DFT results

- hydroxylated m-HfO2(-111) (2.3 terminal OH/nm², 2.3 bridging OH/nm²), reaction O-H* + Ru(tmm)(CO)3 → O-Ru(CO)3(tmm·H)* (Ru(tmm)(CO)3 = tricarbonyl(trimethylenemethane)ruthenium), 1.31 nm² surface unit cell, gas-phase pressure of 10 Pa: transition-state theory on r²SCAN+rVV10 (remark: this method missed its lab check on sticking probabilities; a lower path may exist; the adsorbed and transition states count from slightly different forms of the surface; the reference surface relaxed to a lower form; the surface rearranged as it relaxed; with estimated vibrations) log₁₀ of the Arrhenius prefactor for the surface reaction starting from the adsorbed state, in s⁻¹, at 250 °C 11.7, log10 of the forward rate constant from the adsorbed state (s⁻¹) at 250 °C -0.6
- clean (111) surface of copper, reaction Ru(EtCp)(dmpd) → Ru(dmpd)* + EtCp* (Ru(EtCp)(dmpd) = (2,4-dimethylpentadienyl)(ethylcyclopentadienyl)ruthenium) at a full inhibitor layer of 3-hexyne (bound by hexyne → C6H9* + ½ H2; 2.7 per nm²), 1.48 nm² surface unit cell, gas-phase pressure of 10 Pa: transition-state theory on r²SCAN+rVV10 (remark: not checked against measurements; a surface atom is drawn up, over an unknown barrier; from a constrained structure, not a true saddle; with estimated vibrations) log₁₀ of the Arrhenius prefactor for the surface reaction starting from the adsorbed state, in s⁻¹, at 250 °C 13.6, log10 of the forward rate constant from the adsorbed state (s⁻¹) at 250 °C -20.4
- bare TiN(100), reaction CCTBA → Co2(CO)5(C6H10)* + CO* (CCTBA = dicobalt hexacarbonyl tert-butylacetylene) at a full inhibitor layer of butanethiol (bound by BuSH → C4H9S* + ½ H2; 5.6 per nm²), 1.78 nm² cell, gas at 10 Pa: transition-state theory on r²SCAN+rVV10 (remark: not checked against measurements; from a constrained structure, not a true saddle; its electronic state is in doubt; the reference layer relaxed to a lower form; with estimated vibrations) log₁₀ of the Arrhenius prefactor for the surface reaction starting from the adsorbed state, in s⁻¹, at 250 °C 12.9, log10 of the forward rate constant from the adsorbed state (s⁻¹) at 250 °C -50.4
- clean (0001) surface of ruthenium, reaction HfCl4 → HfCl3* + Cl* at a full inhibitor layer of butylphosphonic acid (bound by BuPO3H2 → PC4H10O3* + ½ H2; 5.7 per nm²), less one molecule per cell,, 1.57 nm² surface unit cell, gas-phase pressure of 10 Pa: transition-state theory on r²SCAN+rVV10 (remark: not checked against measurements; from a constrained structure, not a true saddle; the inhibitors move aside, over an unknown barrier; the reference layer relaxed to a lower form; the top may be a constrained point on the way into the layer; with estimated vibrations) log₁₀ of the Arrhenius prefactor for the surface reaction starting from the adsorbed state, in s⁻¹, at 250 °C 12.4, log10 of the forward rate constant from the adsorbed state (s⁻¹) at 250 °C 0.2